In5BN6 (space group Cm) was studied in DFT (PBE), where its average of the 4 shortest interatomic distances from the B site equals 1.656 Å. Within DFT (PBEsol), In2GaBSb4 (space group Pm) is found to have an average of the 4 shortest interatomic distances from the B site of 2.366 Å.